scheelite-type scandium vanadate
functional: r2SCANh
E_f: -3.13 eV/atom

Mg16ZnAl12 [I-43m], no spin
functional: r²SCAN
E_f: 0.01 eV/atom

BaSrO2 (barium strontium oxide) [R-3m, No. 166]
functional: r²SCAN
E_f: -2.85 eV/atom

RbSc5Te8 (rubidium scandium telluride) [C2/m, No. 12]
functional: r2SCAN+rVV10
E_f: -1.47 eV/atom